Simulation summary

a-SiOₓ (x = 1.75, Si40O70 model), reaction Si-O + H2O → Si-OH + H-O of one molecule with one Si-O bond, lowest-lying among such bonds considered
functional: r2SCAN on r2SCAN+rVV10 geometries
remark: barely checked against measurements; the glass is a bond-switching model; probably about 0.2 eV too low, to judge by coupled cluster on molecules
transition-state energy (relative to the free gas and the empty glass): 0.48 eV

clean Pt(111), reaction Hf(NMe2)4 → C8H23HfN4* + H* (by C-H scission; Hf(NMe2)4 = tetrakis(dimethylamido)hafnium) at a full inhibitor layer of butanethiol (bound by BuSH → C4H9S* + ½ H2; 5.4 per nm²), less one molecule per cell,, cell footprint 1.67 nm²
functional: r2SCAN+rVV10
remark: not checked against measurements; an unconfirmed saddle
transition-state energy (relative to the separated reactants): 1.00 eV
activation barrier (from the adsorbed state): 1.76 eV
shift of the transition-state energy by the inhibitor (inhibited less uninhibited surface, each at its best site): 4.53 eV

amorphous Si3N4 with 4.3 NH2 and 4.3 NH per nm², reaction [C5H7O2]* + Ru(tmm)(CO)3 → [C5H7O2]Ru(tmm)(CO)2* + CO (Ru(tmm)(CO)3 = tricarbonyl(trimethylenemethane)ruthenium) at a full inhibitor layer of acetylacetone (enol) (bound by Hacac + NH2* → C5H7O2* + NH3; 3.4 per nm²), less one molecule per cell,, 1.16 nm² cell
functional: ωB97M-V//r2SCAN+rVV10
remark: not checked against measurements; an unconfirmed saddle; its edge-sharing tetrahedra may be unusually reactive; one patch of a glass that a learned potential made; the slab has a lower form
transition-state energy (relative to the separated reactants): 1.10 eV
activation barrier (from the adsorbed state): 1.81 eV

amorphous H12Si108 (a-Si:H, 10 at.% H), reaction Si-H + H2O → Si-OH + H2 of one molecule with one Si-H bond, at one 1.49 Å bond picked as typical, with the attacked Si bonded to H at 1.49, H at 1.49, Si at 2.34 and Si at 2.36 Å, and the leaving H to 1 Si
functional: r2SCAN on r2SCAN+rVV10 geometries
remark: barely checked against measurements; a learned potential made the glass; some cells of the glass have a lower form; probably about 0.2 eV too low, to judge by coupled cluster on molecules
transition-state energy (relative to the free gas and the empty glass): 1.67 eV

clean Mo(110), reaction SiH3(NiPr2) → SiH3* + NiPr2* (SiH3(NiPr2) = (diisopropylamino)silane) at a full inhibitor layer of aniline (bound by aniline → C6H6N* + ½ H2; 2.6 per nm²), cell footprint 1.54 nm²
functional: optB88-vdW//r2SCAN+rVV10
remark: not checked against measurements; from a constrained structure, not a true saddle; the inhibitors move aside, over an unknown barrier
transition-state energy (relative to the separated reactants): 4.31 eV
activation barrier (from the adsorbed state): 5.04 eV
shift of the transition-state energy by the inhibitor (inhibited less uninhibited surface, each at its best site): 6.53 eV

a-Al2O3 (7.2 OH/nm²), reaction O-H* + HfCl4 → O-HfCl3* + HCl at a full inhibitor layer of acetylacetone (enol) (bound by Hacac + OH* → C5H7O2* + H2O; 3.6 per nm²), cell footprint 1.11 nm²
functional: r2SCAN+rVV10
remark: not checked against measurements; one patch of a glass that a learned potential made; the slab has a lower form
transition-state energy (relative to the separated reactants): 0.69 eV
activation barrier (from the adsorbed state): 2.29 eV
shift of the transition-state energy by the inhibitor (inhibited less uninhibited surface, each at its best site): 2.38 eV
reaction energy (from the separated reactants to the adsorbed products): 0.48 eV
reaction energy (from the separated reactants to the separated products): 0.40 eV

wurtzite CoO(0001) with 5.7 bridging OH per nm² (a model of cobalt's native oxide), reaction HfCl4 → HfCl3* + Cl* at a full inhibitor layer of acetic acid (bound by AcOH + OH* → C2H3O2* + H2O; 5.7 per nm²), 1.40 nm² cell
functional: optB88-vdW//r2SCAN+rVV10
remark: not checked against measurements; an unconfirmed saddle; this method nearly closes the oxide's gap
transition-state energy (relative to the separated reactants): 0.88 eV
activation barrier (from the adsorbed state): 1.41 eV
shift of the transition-state energy by the inhibitor (inhibited less uninhibited surface, each at its best site): 3.44 eV

bare Si-Co-Si-terminated CoSi2(111) surface, reaction MoO2Cl2 → MoO2Cl* + Cl*, cell footprint 1.10 nm²
functional: rev-vdW-DF2//r2SCAN+rVV10
remark: r2SCAN+rVV10 missed its lab check on barriers; a higher saddle may lie on the way; other bonds change too
transition-state energy (relative to the separated reactants): -2.55 eV

OSG (SiCOH) with two methyl groups per three Si atoms (modeled as Si27C18O45H54), reaction Si-O + CH3OH → Si-OCH3 + H-O of one molecule with one Si-O bond, one site selected for a low-lying transition state and product, d(Si–O) = 1.63 Å, ∠Si–O–Si = 126°, attacked Si with 4 O neighbors, leaving O with 2 Si
functional: PBE0-D3(BJ) on r2SCAN+rVV10 geometries
remark: barely checked against measurements; the glass is a bond-switching model; probably about 0.2 eV too low, to judge by coupled cluster on molecules
transition-state energy (relative to the free gas and the empty glass): 0.80 eV
activation barrier (from the molecule's lowest state beside the bond): 1.30 eV

BSG oxide with a 4:15 B-to-Si atomic ratio (simulation cell Si30B8O72), reaction B-O + H2O → B-OH + H-O of one molecule with one B-O bond, lowest-lying among such bonds considered
functional: rev-vdW-DF2 on r2SCAN+rVV10 geometries
remark: barely checked against measurements; the glass is a bond-switching model; probably about 0.2 eV too low, to judge by coupled cluster on molecules
transition-state energy (relative to the free gas and the empty glass): 0.30 eV

a-HfAl2O5, reaction Al-O + NH3 → Al-NH2 + H-O of one molecule with one Al-O bond, arithmetic mean across 3 typical bonds
functional: rev-vdW-DF2 on r2SCAN+rVV10 geometries
remark: barely checked against measurements; a learned potential made the glass; probably about 0.2 eV too low, to judge by coupled cluster on molecules; the search is unsure in glasses with a metal; at some sites the attacked bond doesn't fully break; at some sites a higher saddle may lie on the way
transition-state energy (relative to the free gas and the empty glass): 2.96 eV

clean Co(0001), reaction Hf(NMe2)4 → C8H23HfN4* + H* (by C-H scission; Hf(NMe2)4 = tetrakis(dimethylamido)hafnium) at a full inhibitor layer of butanethiol (bound by BuSH → C4H9S* + ½ H2; 6.1 per nm²), cell footprint 1.47 nm²
functional: optB88-vdW//r2SCAN+rVV10
remark: not checked against measurements; a surface atom is drawn up, over an unknown barrier; from a constrained structure, not a true saddle
transition-state energy (relative to the separated reactants): 4.44 eV
activation barrier (from the adsorbed state): 5.13 eV

bare W(110), reaction Ru(tmm)(CO)3 → C7H5O3Ru* + H* (by C-H scission; Ru(tmm)(CO)3 = tricarbonyl(trimethylenemethane)ruthenium) at a full inhibitor layer of aniline (bound by aniline → C6H6N* + ½ H2; 2.0 per nm²), less one molecule per cell,, 1.48 nm² cell
functional: optB88-vdW//r2SCAN+rVV10
remark: not checked against measurements
transition-state energy (relative to the separated reactants): -4.79 eV
activation barrier (from the adsorbed state): 0.40 eV
shift of the transition-state energy by the inhibitor (inhibited less uninhibited surface, each at its best site): -0.21 eV
reaction energy (from the separated reactants to the adsorbed products): -5.78 eV

clean Ru(0001), reaction Hf(NMe2)4 → Hf(NMe2)3* + NMe2* (Hf(NMe2)4 = tetrakis(dimethylamido)hafnium) at a full inhibitor layer of butanoic acid (bound by nPrCOOH → C4H7O2* + ½ H2; 6.3 per nm²), cell footprint 1.57 nm²
functional: rev-vdW-DF2//r2SCAN+rVV10
remark: not checked against measurements; a structure isn't fully relaxed; a surface atom is drawn up, over an unknown barrier; from a constrained structure, not a true saddle; the inhibitors move aside, over an unknown barrier
transition-state energy (relative to the separated reactants): 6.83 eV
activation barrier (from the adsorbed state): 7.31 eV
shift of the transition-state energy by the inhibitor (inhibited less uninhibited surface, each at its best site): 9.39 eV

hydroxylated m-ZrO2(-111) with 4.5 × 10¹⁴ bridging OH/cm², reaction O-H* + MoCl5 → O-MoCl4* + HCl at a full inhibitor layer of bis(dimethylamino)dimethylsilane (bound by SiMe2(NMe2)2 + H* → SiC4H12N* + C2H7N; 2.3 per nm²), less one molecule per cell,, cell footprint 1.33 nm²
functional: optB88-vdW//r2SCAN+rVV10
remark: not checked against measurements
transition-state energy (relative to the separated reactants): -1.82 eV
activation barrier (from the adsorbed state): 1.54 eV
shift of the transition-state energy by the inhibitor (inhibited less uninhibited surface, each at its best site): 0.06 eV
reaction energy (from the separated reactants to the adsorbed products): -3.01 eV
reaction energy (from the separated reactants to the separated products): -2.65 eV

a-Al2SiO5, reaction Al-O + H2O → Al-OH + H-O of one molecule with one Al-O bond, scission of a representative 1.81 Å bond, with 4 O around the attacked aluminum and 3 Al around the leaving oxygen, whose other bonds lie 110° and 115° from it
functional: r2SCAN+rVV10
remark: barely checked against measurements; a learned potential made the glass; other bonds change too; probably about 0.2 eV too low, to judge by coupled cluster on molecules; the search is unsure in glasses with a metal; the attacked bond doesn't fully break
transition-state energy (relative to the free gas and the empty glass): 1.58 eV